Computed values

anatase TiO2 with 1 Ga for Ti and 1 Ta for Ti in 8 formula units, lowest arrangement found, stress-free, space group P-42m / DD-PBE0 on r2SCAN+rVV10 geometries (remark: not checked against measurements) / calculated band gap 3.71 eV
amorphous WO$_3$ with 4.1 × 10¹⁴ OH/cm² (model of W native oxide), aniline adsorbed, 10 Pa gas pressure, 1.46 nm² cell / transition-state theory on r2SCAN+rVV10 (remark: not checked against measurements; one patch of a glass that a learned potential made) / log10 of the equilibrium fractional coverage by the intact molecule at 250 °C, ignoring reactions -3.7
amorphous 2:1:1 indium-gallium-zinc oxide, O atom (bonded to 3 In; 3.16 Å from the defect) at an O vacancy holding one H (charge -1; as H on metal; the missing O was bonded to 3 In and 1 Zn; nearest metals Zn at 1.9 Å, In at 2.2 Å, In at 2.2 Å, In at 2.8 Å and Zn at 3.5 Å) / DFT-r2SCAN (remark: such values missed their lab check; a learned potential made the glass; it may ionize in a larger cell; metals trap two of the electrons, and in HSE06 such forms are almost never as stable as charge +1) / electric quadrupole coupling constant C_Q of the O-17 nucleus 4.99 MHz / electric field gradient asymmetry parameter 0.47
gas-phase reaction Sn(iBu)Cl3 → SnCl3 + iBu / r2SCAN-D4//PBE0-D3(BJ) / bond dissociation enthalpy (BDE) at 298 K 249.0 kJ mol⁻¹
AlHMe2 adsorbed on bare Ge(100), with buckled dimers (p(2×2)), coverage 0.78 per nm², reacted: split into AlC2H6 (on Ge) and H (on Ge), 1 Al-H bond opened / rev-vdW-DF2//r2SCAN+rVV10 (remark: the same calculation in r2SCAN+rVV10 missed its lab check; counts from the monomer, though the vapour can be largely dimers; other products may be lower) / reactive adsorption energy relative to the gas-phase molecule (negative = exothermic) -1.62 eV
α-aluminum oxide, substitutional Hf on the Al site, charge 0, spin 1/2, about C3 symmetry, nucleus: Al with 6 O at 1.84 to 1.97 Å, 3.62 Å from the atom with the most spin, mean of 3 alike / r2SCAN on HSE06 geometries (remark: the isotropic part lacks core polarization) / a$_{iso}$(²⁷Al) 3.83 MHz / axial part b of the aluminum-27 hyperfine interaction (A∥ = A$_{iso}$ + 2b) 0.30 MHz
diamond cubic Si [Fd-3m], As on Si's site next to Te on Si's site, charge +1, atom: Te with 3 Si at 2.59 Å, part of the defect / HSE06 ΔSCF on r2SCAN geometries (remark: such values missed their lab check, which had only other elements; one k-point can split like atoms by about 0.3 eV) / Te 3d XPS chemical shift vs. Te on the Si site (q = +2) -1.01 eV
bare Cu(111) surface, S atom (in C2H5S; bonded to C, and to 2 Cu of the surface) of the adsorbed product of the step EtSH → SEt* + H* (EtSH dissociates at a bond to H), adsorption density 1.14 nm⁻² / r2SCAN on r2SCAN+rVV10 geometries (remark: the product may have lower forms) / Q$_{Bader}$ of S (ground state) -0.40 e / Bader charge of S with the core hole (hole charge included) -0.32 e / adsorbate Bader electron gain in the core-hole state (overstates charge transfer) 0.70
OH-terminated amorphous HfO$_2$ (6.7 OH nm⁻²), reaction O-H* + HfCp(NMe2)3 → O-Hf(C5H5)(NMe2)2* + HNMe2 (HfCp(NMe2)3 = (cyclopentadienyl)tris(dimethylamido)hafnium) at a full inhibitor layer of bis(dimethylamino)dimethylsilane (bound by SiMe2(NMe2)2 + H* → SiC4H12N* + C2H7N; 1.7 per nm²), 1.19 nm² surface unit cell / optB88-vdW//r2SCAN+rVV10 (remark: not checked against measurements; a product has no bond to the surface, and might desorb; a surface atom is drawn up, over an unknown barrier; one patch of a glass that a learned potential made) / E(adsorbed products) − E(separated reactants) -0.23 eV / net reaction energy with reactants and products at infinite separation 0.13 eV
non-crystalline Ga-Zn oxide of metal composition Ga:Zn = 1:1, O atom (bonded to 1 Ga and 3 Zn; 2.81 Å from the defect) at an O vacancy holding one H (charge -1; as H on metal; the missing O was bonded to 2 Ga and 2 Zn; nearest metals Ga at 1.3 Å, Zn at 1.8 Å, Zn at 2.1 Å, Zn at 3.2 Å and Zn at 3.4 Å) / DFT-r2SCAN (remark: such values missed their lab check; a learned potential made the glass; metals trap two of the electrons, and in HSE06 such forms are almost never as stable as charge +1) / electric quadrupole coupling constant C_Q of the O-17 nucleus 2.57 MHz / electric field gradient asymmetry parameter 0.37
rutile magnesium fluoride, substitutional Sn on the Mg site / G0W0@r2SCAN + r2SCAN relaxation energies (remark: a charge may not be stable; the host's gap may be too narrow; not converged with the cell's size; not checked against measurements) / (+1/0) charge transition level above the VBM 5.98 eV
AlHF$_2$ on the Al/Rh-terminated (110) surface of RhAl / rev-vdW-DF2 (remark: this method missed its lab check on binding energies) / harmonic Gibbs free energy of adsorption at 10 Pa and 200 °C -1.34 eV / harmonic Gibbs free energy of adsorption at 10 Pa and 300 °C -1.09 eV / harmonic Gibbs free energy of adsorption at 10 Pa and 400 °C -0.84 eV
a-InGaZnO$_4$ cooled at a rate of 3 × 10¹² K/s, Ga atom (bonded to 4 O; 3.22 Å from the defect) at interstitial H (charge +1; as a hydroxyl; nearest metals Zn at 2.5 Å, In at 2.6 Å, Ga at 2.9 Å, Zn at 2.9 Å and Zn at 3.1 Å) / DFT-r2SCAN (remark: not checked against measurements; a learned potential made the glass; includes a lasting rearrangement of the glass; without the cell's charged background, about 0.2 eV higher per unit of positive charge; with the core hole its sign may differ) / Ga 1s BE shift (initial state only) vs. mean Ga BE of the defect-free film 0.04 eV / Ga 1s binding energy shift in the initial-state approximation, relative to the same atom without the defect 0.03 eV
acid-mediated hydrolysis of the silicon–chlorine bond by aqueous H$_3$O⁺ on a halogen-etched silicon surface modeled as a Si(SiH$_3$)$_3$–Cl cluster, 3 additional explicit water molecules, 1 M etchant, associative mechanism / ωB97M-V/C-PCM//B3LYP-D4 (remark: this method missed its lab check; the change with temperature is unreliable; probably too high, as the hydronium must stay beside the bond) / log10 k (Eyring, per bond, k in s⁻¹, 80 °C, 1 M etchant) -2.8 / log10 k (Eyring, per bond, k in s⁻¹, 160 °C, 1 M etchant) -1.9
bare Ru(0001) surface, C atom (in C5H5Ru; bonded to H, 2 C and Ru; one of 5 alike) of the adsorbed product of the step RuCp2 → Ru(C5H5)* + C5H5*, adsorption density 0.99 nm⁻² / r2SCAN ΔSCF on r2SCAN+rVV10 geometries (remark: its lab check passed, but had no case like this; the product may have lower forms) / Fermi-referenced C 1s XPS binding energy calibrated to a single measured peak 284.53 eV
abstraction RhCl(CO)$_2$(g) + SiH$_3$(g) → Rh(CO)$_2$(g) + SiH$_3$Cl(g) / PBE0-D3(BJ)//ωB97X-D3(BJ) (remark: the same calculation in ωB97M-V missed its lab check on activation energies; the saddle lies below the separated products) / ΔH‡ (298 K, doublet path, vs. separated reactants) -141.1 kJ mol⁻¹
amorphous SiO2 with 4.1 OH per nm², reaction Mo(CO)6 → Mo(CO)5* + CO at a full inhibitor layer of methanesulfonic acid (bound by MeSO3H + OH* → CH3SO3* + H2O; 3.4 per nm²), 1.45 nm² cell / optB88-vdW//r2SCAN+rVV10 (remark: not checked against measurements; one patch of a glass that a learned potential made; the slab has a lower form) / ΔE$_{TS}$ (vs. separated reactants) 1.21 eV / E$_a$ from the adsorbed state 2.00 eV / change in transition-state energy due to the inhibitor (inhibited − uninhibited, most favorable site on each) 1.07 eV / E(adsorbed products) − E(separated reactants) 1.03 eV / net reaction energy with reactants and products at infinite separation 1.22 eV
breaking of the Ga-O bond in a cluster model of Ga$_2$O$_3$, Ga(OH)$_2$(H$_2$O)-OGa(OH)$_2$(H$_2$O), on reaction with HBr in the aqueous phase, route starting with metal binding of the new group, in 1 M pre-associated etchant with 3 extra explicit solvent waters / B3LYP-D4/C-PCM (remark: this method missed its lab check; the metal has fewer neighbors than in many solids, so may react far more easily than its film; the metal may hold too few waters; ωB97M-V's barriers on metals are below measured ones; forms with a further bridge, which can be much lower, were left out) / Gibbs energy change at 25 °C on going from the structure at the foot of the ωB97M-V barrier to the one at its top 43.2 kJ mol⁻¹
bare CoSi$_2$(111) slab whose topmost trilayer is Si–Co–Si, surface Si atom (bonded to 3 Co and 2 Si, and to O of the adsorbate; level with the adsorbate-free surface's top heavy atom) beside reacted HCOOH (split into OH (on Si) and CHO (on Co and Si)), adsorption density 0.91 nm⁻² / r2SCAN ΔSCF on r2SCAN+rVV10 geometries (remark: its lab check passed, but had no case like this; other products may be lower) / Fermi-referenced Si 2p3/2 XPS binding energy calibrated to a single measured peak 99.69 eV / ΔE$_B$(Si 2p3/2) relative to the substrate line 0.30 eV / Si 2p3/2 BE shift from the substrate line (initial-state part only) 0.15 eV / relaxation contribution to the Si 2p3/2 chemical shift with respect to the substrate peak 0.15 eV
(0001) face of beta-Si$_3$N$_4$ bearing 6.0 NH$_2$ and 6.0 NH species per square nanometre, F atom (in F5H5HfN3W; bonded to W; accepting an H bond from N; one of 3 alike) of the adsorbed product of the step Hf-N-H* + WF6 → Hf-N-WF5* + HF (earlier: HfCl4 binds at N-H and loses Cl as HCl, then NH3 replaces the grafted group's Cl with NH2, releasing HCl (three times)), adsorption density 0.67 nm⁻² / PBEsol ΔSCF on r2SCAN+rVV10 geometries (remark: its lab check passed, but had no case like this; the product may have lower forms) / F 1s binding energy (referenced to the vacuum level of the adsorbate-free surface, calibrated to one measured line) 689.07 eV
intermediate of the gas-phase ligand exchange Cu(Me-amd) + SiH3N(CH3)2 → Cu(N(CH3)2) + SiH3N(C(CH3)(NCH3))(CH3), singlet, with both the old and the new bonds; Me-amd: N,N'-dimethylacetamidinate / ωB97X-D3(BJ) / S − S(separated reactants) at 298 K and 1 bar -202.8 J/(mol K) / r(Cu–Si) for the extra bond linking the two reactants 2.36 angstrom / Mayer bond order (MBO) of the additional Cu–Si bond linking the reactants 0.18 / net Hirshfeld charge on the first reactant moiety 0.29 e
rutile TiO$_2$ supercell (16 formula units) with 1 Al substituting for Ti and 1 Cl for O, lowest-energy config. found, stress = 0, SG Cm / HSE06 on r2SCAN+rVV10 geometries (remark: not checked against measurements; the rutile cell can't hold a distortion that may lower it) / calculated band gap 3.52 eV
Pt$_2$B (platinum boride) [P6$_3$/mmc, hexagonal], r2SCAN lattice parameters and atomic positions / PBEsol + Boltzmann transport with a constant mean free path (remark: the same calculation in r2SCAN missed its lab check; the lattice has imaginary phonons at 295 K in one or more functionals) / ordinary Hall effect (OHE) coefficient in a weak a-axis magnetic field at 295 K (negative for electrons) 1.46 ×10⁻¹⁰ m³/C / normal Hall coefficient at 295 K in a weak magnetic field parallel to c (negative for n-type conduction) 0.426 ×10⁻¹⁰ m³/C / low-field ordinary Hall constant at 295 K, averaged over field directions (positive if hole-like) 1.11 ×10⁻¹⁰ m³/C
polar o-HfO$_2$ with 6.25% of the cations replaced by Al and 1.56% of the O sites left vacant as compensation, (001) thin film, +2% epitaxial strain, one Hf$_{30}$Al$_2$O$_{63}$ SQS supercell, lowest unconstrained path found for ferroelectric switching of 32 f.u. / DFT-PBEsol (remark: not checked against measurements; the path passes a structure below both polar states; its saddle is one of uniform reversal) / switching barrier E$_b$ 29.3 meV per formula unit